loss of one H atom from adsorbed CH3CCHC to the Ru(10-15) surface, leaving CH2CCHC* and H* by rev-vdW-DF2 (remark: this method missed its lab check) → activation barrier from the adsorbed reactant 0.46 eV